DFT results

r²SCAN gives delta-TiH2(111) (15.2 Å slab) a slab thickness d between the centres of the outermost atoms of 14.58 Å and a smallest interatomic separation of 1.895 Å.

HSE06 gives CsAsH(010) in C2/m (8.5 Å slab) a slab thickness d between the centres of the outermost atoms of 5.776 Å and a smallest interatomic separation of 1.541 Å.